Simulation summary

## non-crystalline InGaZnO4 formed by cooling at 270 kelvin per picosecond, Zn atom (bonded to 4 O; 3.76 Å from the defect) at interstitial H (charge -1; as H on metal; nearest metals Zn at 1.6 Å, In at 2.1 Å, Ga at 2.3 Å, Ga at 2.9 Å and Ga at 3.0 Å)
LAK on r²SCAN geometries results
remark: such values missed their lab check; a learned potential made the glass; usually not the lowest form at this charge
⁶⁷Zn quadrupolar coupling constant C_Q: 16.0 MHz